FeAl$_{6}$Si$_{2}$ (P$\bar{6}$2m), (10$\bar{1}$0) surface plane, film thickness 17.3 Å by PBEsol+DMFT -> largest lasting moment of a d shell in the paramagnet 0.236 μB, largest instantaneous moment of a d shell 1.611 μB, mass enhancement of the quasiparticles 1.145
MgZrPdAg (F$\bar{4}$3m), neutral Mg-site vacancy, 32-atom simulation cell, with respect to the elemental phases by r2SCAN -> formation energy 2.3 eV